Computed values

Within transition-state theory on r2SCAN+rVV10, the reaction O-H* + SiH3(NiPr2) → O-SiH2(NiPr2)* + H2 (SiH3(NiPr2) = (diisopropylamino)silane) on amorphous SiO2 with 4.1×10¹⁴ OH/cm² (at a gas pressure of 10 Pa, in a 1.45 nm² simulation cell) (remark: this method missed its lab check on sticking probabilities; one patch of a glass that a learned potential made; the adsorbed and transition states count from slightly different forms of the surface; the slab has a lower form; with estimated vibrations) is found to have a log10(net TOF / s⁻¹) at 150 °C, without competing reactions of -10.7, a log10(net TOF / s⁻¹) at 250 °C, without competing reactions of -9.2, a log10(net TOF / s⁻¹) at 350 °C, without competing reactions of -8.2 and a log10(net TOF / s⁻¹) at 450 °C, without competing reactions of -7.4.
The reaction MoCl4* + H2 → MoHCl3* + HCl on β-Si3N4(0001) with 6.0 OH and 6.0 NH per nm², carrying the product of O-H* + MoCl5 → O-MoCl4* + HCl (at a gas pressure of 10 Pa, in a 1.50 nm² simulation cell) was studied in transition-state theory on rev-vdW-DF2//r2SCAN+rVV10 (remark: not checked against measurements; the precursor's own reaction is doubtful; the slab has a lower form), where its log10(net TOF / s⁻¹) at 150 °C, without competing reactions equals -10.3, its log10(net TOF / s⁻¹) at 250 °C, without competing reactions equals -7.9, its log10(net TOF / s⁻¹) at 350 °C, without competing reactions equals -6.3 and its log10(net TOF / s⁻¹) at 450 °C, without competing reactions equals -5.2.